First-principles data

YPt2Sn in No. 11 / r²SCAN / maximum ρλ over the transport axes: 30.4 ×10⁻¹⁶ Ω m²
ScHfSnC in No. 164 / r²SCAN / maximum ρλ over the transport axes: 61.9 ×10⁻¹⁶ Ω m²